{"compound": "gaseous VCl3(NHtBu)⁺", "system": "singlet, cation of: (tert-butylamido)trichlorovanadium", "method": "ωB97X-D3(BJ)", "remark": "the ion is at best metastable", "shortest centre–ligand V–Cl bond distance [Å]": 2.062, "longest center-to-ligand V–Cl distance [Å]": 2.082, "V–N interatomic distance [Å]": 1.724, "smallest angle subtended at vanadium by two bonded chlorine atoms [°]": 109, "maximum Cl-V-Cl angle [°]": 111, "smallest Cl–V–N valence angle [°]": 107}